First-principles data

| Crystal | Symmetry | Method | Cell volume per atom [Å³/atom] |
|---|---|---|---|
| La2Ir3ZnSn4 | P-4m2, No. 115 | r2SCAN meta-GGA | 22 |
| Zr3NbN4 | R-3m, No. 166 | r2SCAN meta-GGA | 12 |
| Ba2Zn3In4Sn | P-4m2 | r2SCAN meta-GGA | 27 |
| Hf2ZnAl2 | C2/m | r2SCAN meta-GGA | 18 |
| Zr4PdGa | P4/mcc, No. 124 | r2SCAN meta-GGA | 20 |
| Tl3NdDy2Te6 | C2/m, No. 12 | r²SCAN+rVV10 | 35 |
| BaYAgF6 | P-31c | r2SCAN meta-GGA | 19 |
| W2Rh3Ir3 | P-6m2 | r2SCAN meta-GGA | 14 |